optB88-vdW//r²SCAN+rVV10 run on bare (0001) face of ruthenium, reaction Ru(tmm)(CO)3 → Ru(tmm)(CO)2* + CO* (Ru(tmm)(CO)3 = tricarbonyl(trimethylenemethane)ruthenium) at a full inhibitor layer of benzoic acid (bound by PhCOOH → C7H5O2* + ½ H2; 1.9 per nm²), surface cell area 1.57 nm² (remark: not checked against measurements; the inhibitors move aside, over an unknown barrier; the top is only an upper limit; the top may be a constrained point on the way into the layer) finished: transition-state energy referenced to the reactants at infinite separation = 1.27 eV, ΔETS, inhibited minus uninhibited surface, each at its best site = 4.42 eV
ωB97M-V//r²SCAN+rVV10 run on a-HfO2 with a surface OH coverage of 6.7 per nm², reaction Hf(OiPr)4 → Hf(OiPr)3* + OiPr* (Hf(OiPr)4 = tetraisopropoxohafnium), surface cell area 2.39 nm² (remark: not checked against measurements; one patch of a glass that a learned potential made; other bonds change too) finished: final-state energy with products adsorbed, relative to reactants at infinite separation = -2.90 eV
rev-vdW-DF2//r²SCAN+rVV10 run on bare (111) face of rhodium, reaction Hf(NMe2)4 → Hf(NMe2)3* + NMe2* (Hf(NMe2)4 = tetrakis(dimethylamido)hafnium) at a full inhibitor layer of butanethiol (bound by BuSH → C4H9S* + ½ H2; 7.0 per nm²), less one molecule per cell,, surface cell area 0.99 nm² (remark: not checked against measurements; a surface atom is drawn up, over an unknown barrier; from a constrained structure, not a true saddle; its electronic state is in doubt; r2SCAN+rVV10's magnetism here may be an artefact; the reference layer relaxed to a lower form) finished: transition-state energy referenced to the reactants at infinite separation = 5.76 eV, Ea from the adsorbed state = 6.34 eV, ΔETS, inhibited minus uninhibited surface, each at its best site = 8.26 eV
transition-state theory on rev-vdW-DF2//r²SCAN+rVV10 run on hydroxylated ZrO2(-111) in the monoclinic phase, with 4.5 bridging OH/nm², reaction O-H* + Zr(NMe2)4 → O-Zr(NMe2)3* + HNMe2 (Zr(NMe2)4 = tetrakis(dimethylamido)zirconium) at a full inhibitor layer of acetylacetone (enol) (bound by Hacac + OH* → C5H7O2* + H2O; 3.0 per nm²), 1.33 nm² supercell, gas pressure 10 Pa (remark: not checked against measurements; the inhibitors move aside, over an unknown barrier; with estimated vibrations) finished: log10 of the site-normalised net rate (s⁻¹) at 150 °C, parallel reactions not considered = -36.9, log10 of the site-normalised net rate (s⁻¹) at 250 °C, parallel reactions not considered = -31.2, log10 of the site-normalised net rate (s⁻¹) at 350 °C, parallel reactions not considered = -27.4
transition-state theory on HSE06-D3(BJ)//r²SCAN+rVV10 run on methyl-terminated amorphous SiO2 with residual OH (2.8 Si-CH3 and 1.4 OH per nm²), a model of SiOCH, reaction OH* + PhPO3H2 → C6H6O3P* + H2O (PhPO3H2 = phenylphosphonic acid), 1.45 nm² supercell, gas pressure 10 Pa (remark: r2SCAN+rVV10 missed its lab check on sticking probabilities; a higher saddle may lie on the way; one patch of a glass that a learned potential made; the slab may have a lower form) finished: Arrhenius Ea of the reaction from the adsorbed state at 250 °C = 1.08 eV, log k (base 10, k in s⁻¹) for the surface reaction from the adsorbed state at 250 °C = 2.0, log10 of the backward rate constant (s⁻¹) at 250 °C = 6.9, log10 of the reactive sticking coefficient at 250 °C = -3.2
rev-vdW-DF2//r²SCAN+rVV10 run on bare (110) face of tungsten, MoCl5 adsorbed on a full inhibitor layer of aniline (bound by aniline → C6H6N* + ½ H2; 2.7 per nm²), surface cell area 1.48 nm² (remark: not checked against measurements; the inhibitors move aside, over an unknown barrier) finished: adsorption energy of the intact molecule, negative when bound = -3.38 eV
rev-vdW-DF2//r²SCAN+rVV10 run on bare C54-TiSi2(001), reaction Ru(C6H6)(chd) → C12H13Ru* + H* (by C-H scission; Ru(C6H6)(chd) = (benzene)(1,3-cyclohexadiene)ruthenium), 1.57 nm² cell (remark: r2SCAN+rVV10 missed its lab check on barriers; a higher saddle may lie on the way; the slab has a lower form) finished: transition-state energy referenced to the reactants at infinite separation = -2.33 eV
RPBE//r²SCAN+rVV10 run on bare Mo(110), reaction C8H17S* → C8H17* + S* at a full inhibitor layer of 1-octanethiol (bound by OctSH → C8H17S* + ½ H2; 5.9 per nm²), 1.54 nm² cell (remark: r2SCAN+rVV10 missed its lab check on layers' densities and losses) finished: kinetic barrier = 0.96 eV